Calculations on Ti2IrO5 (C2/m) with HSEsol yield a largest local magnetic moment (spin contribution) of 0.480 Bohr magnetons.
With HSE12s, we obtain for a (11-20)-oriented surface of CrZrCN (R3m) (6.3 Å thick film) (remark: not the ground state; doubtful: this k-mesh is coarse for a metal) a work function φ of 3.16 eV.
With hybrid DFT (HSE06), we obtain for BaSr2MgSi2O8 (P-3m1) a lattice parameter along the a axis of 5.502 Å and a unit cell dimension c of 7.009 Å.
With hybrid DFT (HSE06), we obtain for ScCuAgAl3 (P63/mmc) a theoretical band gap Eg of 0.00 eV.